Calculated properties

Task: estimate the r²SCAN+SOC result for a neutral vacancy on the hafnium sublattice in ScHfPd6 [P63/mmc] (32-atom host supercell, chemical potentials taken from the elemental phases) (remark: doubtful: it includes the strain energy of another functional's geometry).
Answer: E_f 5.3 eV

Q: What does r²SCAN+D3(BJ) give for a neutral Cd-on-Sn antisite in ilmenite CdSnO3 [R-3] (40-atom cell, from the pure elements)?
A: The E_f is 5.4 eV.

Task: estimate the r2SCAN result for a neutral vacancy on the indium sublattice (site 2 of 2) in In3Ga5Sb8 [P-4m2] (32-atom host supercell, chemical potentials taken from the elemental phases) (remark: doubtful).
Answer: E_f 2.0 eV

Q: What does PET-MAD-S 1.6 (machine-learned potential) give for a neutral vacancy on the gallium sublattice (next to 4 P) in Ga8P5Sb3 [R3] (32-atom host supercell, chemical potentials taken from the elemental phases)?
A: The E_f is 2.6 eV.

Task: estimate the MACE-MPA-0 (machine-learned potential) result for a neutral vacancy on the oxygen sublattice (site 1 of 2) in CaBi2O6 [P42/mnm] (36-atom host supercell, chemical potentials taken from the elemental phases).
Answer: E_f 0.7 eV

Task: estimate the MACE-MPA-0 (machine-learned potential) result for neutral niobium on the molybdenum site (site 2 of 5) in NbWMo14 [P4/mmm] (32-atom host supercell, chemical potentials taken from the elemental phases).
Answer: E_f -0.4 eV

Q: What does PBEsol give for neutral iron on the indium site in Mn2FeInN [P4/mmm] (30-atom host supercell, chemical potentials taken from the elemental phases) (remark: doubtful: it relaxed to a cell whose proportions differ from the given one's by over 8%)?
A: The E_f is 0.6 eV.

Q: What does PBEsol give for a neutral vacancy on the strontium sublattice in SrSc2Te4 [P21/m] (28-atom host supercell, chemical potentials taken from the elemental phases)?
A: The E_f is 4.4 eV.